First-principles data

The (100) surface of InGa2P3 in C2 (5.9 Å film) was studied in HISS+SOC, where its calculated VBM–CBM gap equals 1.44 eV.
Within mBEEF, a (112̄0)-oriented ordered Mg₀.₅Cd₀.₅Te surface in R3m (11.4 Å slab) is found to have a calculated VBM–CBM gap of 2.25 eV.
Within HSE03, the (100) facet of Zr-Ti-Ir compound ZrTi₄Ir in C2/m (4.0 Å slab) is found to have a calculated VBM–CBM gap of 0.00 eV.
Within hybrid DFT (HSE06), a (112̄0)-oriented hexagonal VSi₂ surface (9.8 Å slab) is found to have a calculated VBM–CBM gap of 0.00 eV. When bulk VSi2 (P6222) is measured, the band gap is 0 eV (a metal, no gap).
Within hybrid DFT (HSE06), a (110)-oriented chalcopyrite BeGeAs₂ surface (15.3 Å slab) is found to have a calculated VBM–CBM gap of 0.84 eV.
Within HISS, the (100) facet of Pt-In compound PtIn₅ in P2₁/m (12.5 Å slab) is found to have a calculated VBM–CBM gap of 0.00 eV.
a (010)-oriented AlGa₃N₂As₂ surface in Cm (5.3 Å slab) was studied in DFT (r2SCAN), where its calculated VBM–CBM gap equals 1.03 eV.
The (100) facet of Fe-Ni-Ga compound Fe₂NiGa in I4/mmm (5.2 Å slab) was studied in BEEF-vdW, where its calculated VBM–CBM gap equals 0.00 eV.
A 2D form of chromium manganese selenide CrMnSe₄ in P2/m (2 ML) was studied in rVV10, where its calculated VBM–CBM gap equals 0.00 eV.
The (100) facet of Ba-Pd-Ga compound Ba₃Pd₂Ga₂ in Immm (8.7 Å slab) was studied in r²SCAN+SOC, where its calculated VBM–CBM gap equals 0.00 eV.
the sodium silver indium telluride NaAgIn₂Te₄ in I4̄2m was studied in PBEsol+D3(BJ), where its calculated VBM–CBM gap equals 0.22 eV.
a (100)-oriented Sc₅GeTe₅ surface in C2/m (18.1 Å slab) was studied in r²SCAN+SOC, where its calculated VBM–CBM gap equals 0.00 eV.
Within PBEsol+U, a (110) film of Cs2TlMnCl6 (about 8 Å thick (on the ordered crystal's own axes), with I for the outermost Cl) is found to have a calculated VBM–CBM gap of 0.00 eV.
Within BLYP+D3, Hg₃ZnGe₂Te₈ in C2 (remark: doubtful: the gap is so narrow that the bands may be crossed or inverted) is found to have a calculated VBM–CBM gap of 0.14 eV.
the Fe-Pt-Pd-Ni compound Fe₂PtPdNi₂ in P4/mmm was studied in hybrid DFT (HSE06), where its calculated VBM–CBM gap equals 0.00 eV.
The (101) surface of BaMg3La2 in P4/mmm (11.4 Å film) was studied in hybrid DFT (HSE06), where its calculated VBM–CBM gap equals 0.00 eV.
Within hybrid DFT (HSE06), the (110) facet of W-Cr compound WCr₄ in I4/m (4.6 Å slab) is found to have a calculated VBM–CBM gap of 0.00 eV.
InGeTe₃ in P3̄1m was studied in r²SCAN+D3(BJ), where its calculated VBM–CBM gap equals 0.77 eV.
Within AM05, Zn₃Hg₂Se₃Te₂ in R3m is found to have a calculated VBM–CBM gap of 0.00 eV.
Within DFT (PBEsol), the Ru-Co-Ni compound RuCo₃Ni₃ in I4mm is found to have a calculated VBM–CBM gap of 0.00 eV.
Within hybrid DFT (HSE06), a (100)-oriented Pb₃S₂Se surface in Immm (4.2 Å slab) is found to have a calculated VBM–CBM gap of 2.30 eV.
Within hybrid DFT (HSE06), the (10-10) surface of LuCuIn in P-62m (12.6 Å film) is found to have a calculated VBM–CBM gap of 0.00 eV.
a (100)-oriented Ga₂In₂S₃Se₃ surface in C2 (14.3 Å slab) was studied in hybrid DFT (HSE06), where its calculated VBM–CBM gap equals 1.15 eV.
Within DFT (PBEsol), the (100) facet of copper oxide Cu₂O in Cmcm (11.0 Å slab) is found to have a calculated VBM–CBM gap of 0.74 eV. As measured, bulk Cu2O (phase not stated) has a band gap of 2.17 eV (cubic).
The (001) facet of titanium nickel phosphide Ti₂NiP in P2₁/m (12.9 Å slab) was studied in PBEsol+DMFT, where its calculated VBM–CBM gap equals 0.00 eV.
the Mg-Pd-Cu compound Mg₄Pd₃Cu in C2/m was studied in HSE12, where its calculated VBM–CBM gap equals 0.00 eV.
Within HISS, NaNiO2 in P21/c is found to have a calculated VBM–CBM gap of 2.67 eV.
TaRh2Ga in P4/mmm was studied in HSE03+SOC, where its calculated VBM–CBM gap equals 0.00 eV.
The (100) facet of W-Pt-Au compound WPtAu in P4/nmm (4.2 Å slab) was studied in r²SCAN+SOC, where its calculated VBM–CBM gap equals 0.00 eV.
The (11-20) surface of PdAuSnSb in P3m1 (6.3 Å film) was studied in hybrid DFT (HSE06), where its calculated VBM–CBM gap equals 0.00 eV.
the Ir-Pt compound IrPt₄ in I4/m was studied in DFT (r2SCAN), where its calculated VBM–CBM gap equals 0.00 eV.
Within DFT (LDA), the (110) facet of Ta-Ni-Al compound TaNi₂Al₃ in P4/mmm (8.1 Å slab) is found to have a calculated VBM–CBM gap of 0.00 eV.